Q: What does BEEF-vdW on rescaled rev-vdW-DF2 geometries give for interstitial P in the Ru(10-11) subsurface (P coverage of 1.5 atoms/nm², most favorable site 2.15 to 4.3 Å beneath the surface) (remark: the same calculation in rev-vdW-DF2 missed its lab check on pure metals; metastable, as a structure with a displaced host atom lies over 1 eV lower)?
A: The absorption energy (P taken from gaseous PH3 minus 3/2 H2, negative if exothermic) is 2.55 eV and the energy relative to P on the surface is 5.31 eV.

Task: estimate the rev-vdW-DF2 result for interstitially dissolved nitrogen just under the stepped (211) face of rhodium (1.4 N atoms/nm², lowest-energy site within 2.15 Å below the surface) (remark: this method missed its lab check on pure metals).
Answer: absorption energy (N taken from gaseous NH3 minus 3/2 H2, negative if exothermic) 1.43 eV and energy relative to N on the surface 1.36 eV